Calculated properties

Calculations on AlB2-type TiB2 (space group P6/mmm) with DFT-PBEsol yield a density of states N(E) averaged over approximately E$_F$ ± 0.2 eV of 0.130 states/eV per atom, a direction-averaged Drude plasma frequency of 3.585 eV, a Drude plasma frequency for light polarized in the basal plane of 3.689 eV, a Drude ħω_p (c-axis component) of 3.367 eV, a direction-averaged resistivity scaling figure of merit (ρ$_{0λ}$) of 23.12 10⁻¹⁶ Ω m² and an ab-plane ρ × λ of 21.27 10⁻¹⁶ Ω m².
Calculations on TaGeSi (space group P4/nmm) (in the WGeSi lattice) with WC yield a density of states N(E) averaged over approximately E$_F$ ± 0.2 eV of 0.258 states/eV per atom.
With DFT-r2SCAN, we obtain for Ti2Cd (space group I4/mmm) a density of states N(E) averaged over approximately E$_F$ ± 0.2 eV of 0.533 states/eV per atom, a mean carrier speed at the Fermi energy of 3.018 10⁵ m/s, a direction-averaged Drude plasma frequency of 3.325 eV, a Drude plasma frequency for light polarized in the basal plane of 3.466 eV, a Drude ħω_p (c-axis component) of 3.021 eV and a direction-averaged resistivity scaling figure of merit (ρ$_{0λ}$) of 19.05 10⁻¹⁶ Ω m².
With DFT-PBEsol, we obtain for CaZn$_2$Sb$_2$ (space group P-3m1) a density of states N(E) averaged over approximately E$_F$ ± 0.2 eV of 0.047 states/eV per atom.
Calculations on AlCu$_3$ (space group P-6m2) with DFT-PBEsol yield a density of states N(E) averaged over approximately E$_F$ ± 0.2 eV of 0.214 states/eV per atom, a mean carrier speed at the Fermi energy of 8.515 10⁵ m/s, a direction-averaged Drude plasma frequency of 6.644 eV, a Drude plasma frequency for light polarized in the basal plane of 6.223 eV, a Drude ħω_p (c-axis component) of 7.416 eV and a direction-averaged resistivity scaling figure of merit (ρ$_{0λ}$) of 10.68 10⁻¹⁶ Ω m².
Calculations on Pd (+2.25% (001) biaxial strain, out-of-plane dimension fixed) with DFT-PBE yield a density of states N(E) averaged over approximately E$_F$ ± 0.2 eV of 2.224 states/eV per atom, a mean carrier speed at the Fermi energy of 2.785 10⁵ m/s, a direction-averaged Drude plasma frequency of 7.107 eV, a Drude plasma frequency for light polarized in the basal plane of 7.104 eV, a Drude ħω_p (c-axis component) of 7.113 eV and a direction-averaged resistivity scaling figure of merit (ρ$_{0λ}$) of 4.241 10⁻¹⁶ Ω m². Measurements on unstrained Pd (Fm-3m) find a plasma energy of 5.67 eV (from infrared Drude fit, optical), a plasma energy of 6.5 eV (crystalline, Drude range up to 0.16 eV, damping 0.16 eV, optical) and a plasma energy of 5.5 eV.
With DFT-r2SCAN, we obtain for body-centered tetragonal In a density of states N(E) averaged over approximately E$_F$ ± 0.2 eV of 0.423 states/eV per atom and a mean carrier speed at the Fermi energy of 15.75 10⁵ m/s.
Calculations on Mo$_2$RhPt (space group P4mm) with DFT-PBE yield a density of states N(E) averaged over approximately E$_F$ ± 0.2 eV of 0.681 states/eV per atom and a mean carrier speed at the Fermi energy of 4.657 10⁵ m/s.